Computed values

Y3RhPd2InSn2(010) surface (Amm2, no. 38), 19.9 Å film; GGA-PBEsol; calculated bandgap: 0.00 eV
intermetallic LaPdSn (Pnma, no. 62); r2SCAN+SOC; calculated bandgap: 0.00 eV
MnNi3 (P63/mmc), (0001) surface, 6.1 Å film; PBEsol+DMFT; calculated bandgap: 0.00 eV [lab value: bulk MnNi3 (ordered fcc, Pm-3m): band gap 0 eV (metallic, no gap)]
intermetallic ScHfAu4(010) surface (C2/m, no. 12), 8.8 Å film; r2SCAN+SOC; calculated bandgap: 0.00 eV
lanthanum iridium telluride La6IrTe2 (P-62m, no. 189); vdW-DF2; calculated bandgap: 0.00 eV
intermetallic ZrGa2Al3(001) surface (C2/c, no. 15), 3.9 Å film; GGA-PBEsol; calculated bandgap: 0.00 eV
lutetium copper carbide LuCuC (P42/mmc, no. 131); GGA-PBEsol; calculated bandgap: 0.00 eV
GaBN2 (P3m1, no. 156); GW (G0W0@r2SCAN); calculated bandgap: 4.94 eV
CsH2PO4 (Fdd2, no. 43); GGA-PBEsol; calculated bandgap: 5.41 eV
intermetallic LaRhSn2 (Cmcm, no. 63); HSE12s; calculated bandgap: 0.00 eV
intermetallic TiIrZn2 (P21/m, no. 11); SCAN+rVV10; calculated bandgap: 0.00 eV
intermetallic RuCoNi(110) surface (I4mm, no. 107), 10.8 Å film; PBEsol+DMFT; calculated bandgap: 0.00 eV
AgCuGa2Te3Se (P1, no. 1); GGA-PBEsol; calculated bandgap: 0.20 eV
Mg3Y3IrPt2 (P-62m); SG4; calculated bandgap: 0.00 eV
lanthanum nickel germanide La3Ni3Ge2, thin film exposing the (001) face, about 8 Å thick (on the ordered crystal's own axes), with Y for the outermost La; HSE; calculated bandgap: 0.00 eV
ScSbSe2S (Pm, no. 6); RS-DDH+SOC; calculated bandgap: 1.21 eV